Ag5CuGe2 (space group Pmm2), Zn substituting for Ge (site 1 of 2), 25% Zn; LDA+SOC; DOS near E_F (about ±0.4 eV) 0.301 states/eV per atom
(11-20)-oriented CGeSi6 surface (space group No. 156), d_slab = 5.5 Å; DFT-PBE; mean nearest-neighbour (NN) spacing 2.186 Å; geometric slab thickness excluding atomic radii 4.547 Å; closest atom–atom distance 1.691 Å
lanthanum yttrium oxide (space group No. 156), substitutional N on the O site (site 7 of 9), x_N = 11.1%; DFT-PBEsol (remark: doubtful: the moment doesn't fit the electron count, so bands are partly filled on this k-mesh); total magnetic moment per cell 0.510 μB; largest atomic spin magnetic moment 0.326 μB
cubic rubidium cadmium fluoride (space group No. 221), substitutional Sr on the Rb site, site fraction 1/8; DFT-PBE (remark: doubtful); energy of substitution -0.75 eV
SrCd2As2 (strontium cadmium arsenide) (space group No. 164), neutral Cd vacancy, +1.2% biaxial strain in the (0001) plane of the ordered structure, 30-atom supercell, referenced to the pure elements; PBE+D4 (remark: doubtful: it includes the strain energy of another functional's geometry); E_form 1.98 eV
(110)-oriented gallium phosphide surface, d_slab = 9.7 Å; DFT-PBE; mean nearest-neighbour (NN) spacing 2.365 Å; geometric slab thickness excluding atomic radii 8.198 Å; closest atom–atom distance 2.345 Å
Ge3Si3N8 (space group R3), Ga substituting for Si, 1 in 6; DFT-PBE; total magnetic moment per cell 0.999 μB; largest atomic spin magnetic moment 0.098 μB
SnGeS2Se2 (space group Pm); PBE0@PBE; computed E_gap 1.59 eV
(11-20)-oriented sodium niobate surface (space group No. 161), d_slab = 11.0 Å; DFT-PBEsol; IP 6.53 eV
MoCoNiSi3 (molybdenum cobalt nickel silicide) (space group No. 160), substitutional Fe on the Co site, x_Fe = 14.3%; DFT-PBEsol; a-axis lattice constant 3.781 Å; cell parameter along the c axis 19.43 Å; mean distance between the dopant and its 8 nearest neighbours 2.334 Å; relative change in volume per atom 0.115 %
ordered Ta0.5Nb0.5WS4 (space group No. 25), substitutional Sb on the W site (site 2 of 2), site fraction 1/4; PET-OMat-S (machine-learned potential) (remark: doubtful: it includes the strain energy of another functional's geometry); energy of substitution 4.66 eV
Co2PBr (space group No. 187); DFT-PBEsol (remark: doubtful); DOS near E_F (about ±0.4 eV) 0.583 states/eV per atom
(110)-oriented zinc-blende cadmium sulphide surface, d_slab = 10.5 Å; DFT-PBE; E_vac − E_CBM 4.42 eV; vs observed: CdS (P63mc): electron affinity = 4.5 eV
VCrAs2 (vanadium chromium arsenide) (space group No. 26), (010)-oriented surface, d_slab = 6.2 Å; DFT-PBEsol; DOS near E_F (about ±0.2 eV) 0.918 states/eV per atom
(110)-oriented intermetallic NbRu2Al surface (space group No. 123), d_slab = 6.5 Å; DFT-PBEsol; computed E_gap 0.00 eV
intermetallic PtNi3Al4 (space group No. 123); DFT-PBEsol; computed E_gap 0.00 eV